TiIr2Cu (P4/mmm) | LDA | density of states within about 0.4 eV of the Fermi energy 0.738 states/eV per atom
Ni3La4Sb8 (Fmm2), Pb_Sb defect (site 3 of 3), 1 in every 16 substituted | r²SCAN | density of states within about 0.4 eV of the Fermi energy 0.537 states/eV per atom
Ti2TaNb8 (C2/m) | HISS | density of states within about 0.4 eV of the Fermi energy 1.143 states/eV per atom
Ti3Se4 (P6_3/m), Ga_Ti defect, 5.56% Ga substitution | r2SCAN+SOC | density of states within about 0.4 eV of the Fermi energy 0.638 states/eV per atom
Al3CoTi4 (Cm) | HSE03 | density of states within about 0.4 eV of the Fermi energy 0.654 states/eV per atom
Ni4Pt3Co2Mn3 (P4mm) | TASK | density of states within about 0.4 eV of the Fermi energy 0.652 states/eV per atom | spin polarisation near the Fermi level -50.67 % | highest spin magnetic moment among all atomic sites 4.084 μ_B
PdPtHf4 (P4/mmm), Ti_Hf defect (next to 9 Hf, 1 Pd and 4 Pt), 6.25% Ti substitution | v2-sregTM | density of states within about 0.4 eV of the Fermi energy 0.623 states/eV per atom
L12 trinickel silicide, Re_Si defect, 12.5% Re substitution | GGA-PBEsol | density of states within about 0.4 eV of the Fermi energy 0.642 states/eV per atom